Formula, Case, Method, Remark, Result
sapphire (Al₂O₃), "oxygen self-interstitial adjacent to a chlorine dopant on an oxygen site, charge 0, spin 1/2, about C1 symmetry, nucleus: Al with 4 O at 1.77 to 1.85 Å and 1 Cl at 2.28 Å, 2.93 Å from the atom with the most spin", HSE06 hybrid DFT, this charge is never the stable one, ²⁷Al quadrupolar coupling constant 14.7 MHz; asymmetry parameter of the electric-field-gradient (EFG) tensor 0.51; atomic spin population (Voronoi partitioning) -0.003 electrons; s contribution to the site's PAW-sphere spin magnetisation -0.002 electrons; integrated p spin density inside the atomic PAW sphere -0.002 electrons
AlN, "lithium dopant on an aluminum site, charge 0, spin 1, about Cs symmetry, nucleus: Al with 4 N at 1.87 to 1.89 Å, 1.89 Å from the atom with the most spin", PBEsol on HSE06 geometries, -, ²⁷Al quadrupolar coupling constant 3.56 MHz; atomic spin population (Voronoi partitioning) 0.001 electrons